Computed values

According to HSE03, CaPbOPo (P4/nmm, No. 129) (remark: doubtful: it includes the strain energy of another functional's geometry) has a Pb2OPo–Ca2OPo mixing energy (P4/nmm endmembers as reference) of 109.9 meV atom⁻¹.